Calculated properties

| Compound | Case | Functional | Remark | Result |
|---|---|---|---|---|
| reaction H3PO4 + SnF3(OSi(OH)3) → SnF3(OP(O)(OH)2) + Si(OH)4 in aqueous solution | pure water as a continuum only, non-dissociated solutes at 1 mol/L | LC-ωPBE-D3(BJ)/SMD//B3LYP-D4 | checked against only a few measurements | reaction free energy at 25 °C 5.5 kJ mol⁻¹ |
| aqueous reaction HF + H16Ge10 (SMILES [GeH2]1[GeH]2[GeH2][GeH]3[GeH2][GeH]1[GeH2][GeH]([GeH2]2)[GeH2]3) → H17FGe10 (SMILES [F][GeH2][GeH]1[GeH2][GeH]2[GeH2][GeH2][GeH2][GeH]([GeH2]1)[GeH2]2) | pure water as a continuum only, non-dissociated solutes at 1 mol/L | r2SCAN-D4/SMD//B3LYP-D4 | checked against only a few measurements; the continuum hydrates HF too weakly | reaction free energy at 25 °C 17.5 kJ mol⁻¹ |
| transformation of HF plus SiF2(OH)(GeH3) into SiF3(OH) plus GeH4 under aqueous conditions | pure water as a continuum only, non-dissociated solutes at 1 mol/L | ωB97M-V/C-PCM//B3LYP-D4 | checked against only a few measurements | reaction free energy at 25 °C -132.1 kJ mol⁻¹ |
| the aqueous reaction HF + H12OSi6 (SMILES O[SiH]1[SiH2][SiH2][SiH2][SiH2][SiH2]1) → SiHF(OH)(SiH2SiH2SiH2SiH2SiH3) | undissociated molecules at 1 mol/L in pure water, no explicit solvent | DLPNO-CCSD(T)/CBS//B3LYP-D4 plus ωB97M-V/SMD solvation | checked against only a few measurements; the continuum hydrates HF too weakly | reaction free energy at 25 °C -102.9 kJ mol⁻¹ |
| conversion of Sc(OH)2(NHScCl2(H2O))(H2O) into Sc(OH)2(NH2)(H2O) and ScCl2(OH)(H2O) by reaction with H2O in water | pure water as a continuum only, non-dissociated solutes at 1 mol/L | r2SCAN-D4/SMD//B3LYP-D4 | checked against only a few measurements | reaction free energy at 25 °C -46.1 kJ mol⁻¹ |
| transformation of Si(NH2)3(NHSiH3) plus H2O2 into NH3 plus Si(NH2)2(OOH)(NHSiH3) under aqueous conditions | pure water as a continuum only, non-dissociated solutes at 1 mol/L | ωB97M-V/C-PCM//B3LYP-D4 | checked against only a few measurements | reaction free energy at 25 °C -40.2 kJ mol⁻¹ |
| transformation of H2O2 plus GeF(OH)2(GeH3) into H2O plus GeF(OH)2(OGeH3) under aqueous conditions | pure water as a continuum only, non-dissociated solutes at 1 mol/L | PBE0-D3(BJ)/SMD//B3LYP-D4 | checked against only a few measurements | reaction free energy at 25 °C -338.2 kJ mol⁻¹ |
| transformation of H2O2 plus SiF(OH)(GeH3)2 into H2O plus SiF(OH)(GeH3)(OGeH3) under aqueous conditions | pure water as a continuum only, non-dissociated solutes at 1 mol/L | LC-ωPBE-D3(BJ)/SMD//B3LYP-D4 | checked against only a few measurements | reaction free energy at 25 °C -468.8 kJ mol⁻¹ |
| transformation of H2O plus Zn(OH)(TeH)(H2O)2 into Zn(OH)2(H2O)2 plus TeH2 under aqueous conditions | pure water as a continuum only, non-dissociated solutes at 1 mol/L | ωB97M-V/SMD//B3LYP-D4 | checked against only a few measurements | reaction free energy at 25 °C 69.8 kJ mol⁻¹; ΔE_elec of reaction 93.0 kJ mol⁻¹ |
| transformation of H2O2 plus AlCl2(NH2)(H2O) into AlCl2(ONH2)(H2O) plus H2O under aqueous conditions | pure water as a continuum only, non-dissociated solutes at 1 mol/L | ωB97M-V/SMD//B3LYP-D4 | checked against only a few measurements | reaction free energy at 25 °C -92.9 kJ mol⁻¹; ΔE_elec of reaction -110.8 kJ mol⁻¹ |
| reaction CH3C(O)OOH(aq) + SiF3(Ge(GeH3)3)(aq) → CH3COOH(aq) + SiF3(OGe(GeH3)3)(aq) | pure water as a continuum only, non-dissociated solutes at 1 mol/L | ωB97M-V/SMD//B3LYP-D4 | checked against only a few measurements | reaction free energy at 25 °C -451.7 kJ mol⁻¹; ΔE_elec of reaction -455.5 kJ mol⁻¹ |
| transformation of HF plus SiH2(OH)(SiH3) into SiHF(OH)(SiH3) plus H2 under aqueous conditions | pure water as a continuum only, non-dissociated solutes at 1 mol/L | r2SCAN-D4/SMD//B3LYP-D4 | checked against only a few measurements; the continuum hydrates HF too weakly | reaction free energy at 25 °C -119.8 kJ mol⁻¹ |
| the aqueous reaction S(O)2(OH)(OOH) + Si(OH)(GeH3)3 → H2SO4 + Si(OH)(GeH3)2(OGeH3) | undissociated molecules at 1 mol/L in pure water, no explicit solvent | ωB97M-V/C-PCM//B3LYP-D4 | checked against only a few measurements | reaction free energy at 25 °C -465.0 kJ mol⁻¹ |
| transformation of HF plus GeF3(NH2) into NH3 plus GeF4 under aqueous conditions | pure water as a continuum only, non-dissociated solutes at 1 mol/L | PBE0-D3(BJ)/SMD//B3LYP-D4 | checked against only a few measurements; the continuum hydrates HF too weakly | reaction free energy at 25 °C 4.7 kJ mol⁻¹ |
| reaction HF + Si(OH)3(OSc(OH)2(H2O)) → Si(OH)4 + ScF(OH)2(H2O) in aqueous solution | pure water as a continuum only, non-dissociated solutes at 1 mol/L | ωB97M-V/C-PCM//B3LYP-D4 | checked against only a few measurements | reaction free energy at 25 °C -39.5 kJ mol⁻¹ |
| aqueous reaction HOOCCOOH + Ge(OH)3(OSiH3) → Ge(OH)3(OC(O)(C(O)(OH))) + SiH3(OH) | pure water as a continuum only, non-dissociated solutes at 1 mol/L | ωB97M-V/C-PCM//B3LYP-D4 | checked against only a few measurements | reaction free energy at 25 °C 9.9 kJ mol⁻¹ |
| conversion of Al(OH)2(NHAlCl2(H2O))(H2O) into AlCl2(OOH)(H2O) and Al(OH)2(NH2)(H2O) by reaction with H2O2 in water | pure water as a continuum only, non-dissociated solutes at 1 mol/L | LC-ωPBE-D3(BJ)/SMD//B3LYP-D4 | checked against only a few measurements | reaction free energy at 25 °C -1.7 kJ mol⁻¹ |
| transformation of Si(OH)(CH3)(OSiH3)2 plus S(O)2(OH)(OOH) into Si(OH)(OCH3)(OSiH3)2 plus H2SO4 under aqueous conditions | pure water as a continuum only, non-dissociated solutes at 1 mol/L | ωB97M-V/SMD//B3LYP-D4 | checked against only a few measurements | reaction free energy at 25 °C -344.4 kJ mol⁻¹; ΔE_elec of reaction -354.2 kJ mol⁻¹ |
| transformation of S(O)2(OH)(OOH) plus Ge(OH)2(GeH3)2 into H2SO4 plus Ge(OH)2(GeH3)(OGeH3) under aqueous conditions | pure water as a continuum only, non-dissociated solutes at 1 mol/L | ωB97M-V/C-PCM//B3LYP-D4 | checked against only a few measurements | reaction free energy at 25 °C -395.3 kJ mol⁻¹ |
| transformation of Si(NH2)2(NHSiH3)2 plus H2O2 into SiH3(NH2) plus Si(NH2)2(OOH)(NHSiH3) under aqueous conditions | pure water as a continuum only, non-dissociated solutes at 1 mol/L | r2SCAN-D4/SMD//B3LYP-D4 | checked against only a few measurements | reaction free energy at 25 °C -29.5 kJ mol⁻¹ |
| the aqueous reaction Si(OCH3)(OSiH3)3 + H3PO4 → Si(OCH3)(OSiH3)2(OP(O)(OH)2) + SiH3(OH) | undissociated molecules at 1 mol/L in pure water, no explicit solvent | PBE0-D3(BJ)/SMD//B3LYP-D4 | checked against only a few measurements | reaction free energy at 25 °C 7.8 kJ mol⁻¹ |
| the aqueous reaction NH3 + Ta(O)(OH)2(OTa(O)(OH)2) → Ta(O)(OH)2(NH2) + Ta(O)(OH)3 | undissociated molecules at 1 mol/L in pure water, no explicit solvent | ωB97M-V/SMD//B3LYP-D4 | checked against only a few measurements | reaction free energy at 25 °C 57.2 kJ mol⁻¹; ΔE_elec of reaction 70.8 kJ mol⁻¹ |
| transformation of CH3C(O)OOH plus Si(OH)(CH3)(OSiH3)2 into CH3COOH plus Si(OH)(OCH3)(OSiH3)2 under aqueous conditions | pure water as a continuum only, non-dissociated solutes at 1 mol/L | LC-ωPBE-D3(BJ)/SMD//B3LYP-D4 | checked against only a few measurements | reaction free energy at 25 °C -325.8 kJ mol⁻¹ |
| H3PO4 + Zr(OH)3(OSiF3) = SiF3(OP(O)(OH)2) + Zr(OH)4 (aqueous, forward reaction) | pure water as a continuum only, non-dissociated solutes at 1 mol/L | PBE0-D3(BJ)/SMD//B3LYP-D4 | checked against only a few measurements | reaction free energy at 25 °C 49.7 kJ mol⁻¹ |